At the r2SCAN+DMFT at 600 K, paramagnetic level, RuO3 in R-3c (double counting: following, bands: r2scan, kelvin: 600) shows a DMFT gap in the paramagnetic phase of 0.0 eV, a mass enhancement m*/m from DFT+DMFT of 1.23, a DMFT Sommerfeld coefficient per mole of formula units of 8.8 mJ/(mol K²) and a maximum DMFT instantaneous local moment √⟨m_z²⟩ of 1.70 μ_B.
At the r2SCAN+U level, kieserite-type FeSO4·H2O shows a crystal density of 3.07 g/cm^3 and a formation energy with respect to competing phases of -19 meV per atom. In experiments on it, the density is 3 g/cm³ (szomolnokite).
At the DFT-r2SCAN level, high-pressure clinoenstatite (MgSiO3) in C2/c shows a net spin moment of 0.00 μB per atom.
According to r2SCAN+rVV10, LaTh2Sb3Te in Cc has a volume of 30.7 Å^3/atom.
At the DFT-r2SCAN level, Ru3O8 in Pmna shows a shear modulus of 108 GPa and a Young's modulus E of 272 GPa.
At the r2SCAN+U level, CuNiHfO4 in P2/c shows a net spin moment of 0.03 μB per atom.
At the r2SCAN+U+rVV10 level, Cu2GeO4 in I41/a shows a volume of 11.5 Å^3/atom.
According to DFT-r2SCAN, LiAlH4 in P21212 has a shear modulus of 28 GPa and a Young's modulus E of 69 GPa.
According to r2SCAN+rVV10, MgPo in F-43m has a net spin moment of 0.00 μB per atom.
According to DFT-r2SCAN, Cu2Hg2SnSe5 in C2 has a volume of 25.6 Å^3/atom.
According to DFT (LDA), Nb3Mn3GaGe2 in P-62m has a volume of 13.8 Å^3/atom.
At the r2SCAN+rVV10 level, Cu2NiWS6 in P21 shows a volume of 20.1 Å^3/atom.